Simulation summary

Crystal	Space group	Method	ρ [g/cm3]	Formation energy ΔEcp relative to the most competing phases [meV atom⁻¹]	Cohesive energy per atom [eV/atom]	DOS at the Fermi level [per eV per atom]
cubic Tl2PdPtF6	Fm-3m, no. 225	GGA-PBE	8.04	110	3.34	0.19